We ran r2SCAN+rVV10 on the (001) surface of Cs₄Li₃MgSbTe₃ [C2/m, #12] and found that its ionization potential (semilocal DFT) is 1.95 eV and its CBM depth below vacuum (semi-local functional) is 0.21 eV.
We ran r2SCAN+rVV10 on the (001) surface of titanium diphosphate (TiP₂O₇) [P-1, #2] (remark: about 1.9 eV less on a face of like energy) and found that its ionization potential (semilocal DFT) is 9.94 eV and its CBM depth below vacuum (semi-local functional) is 6.51 eV.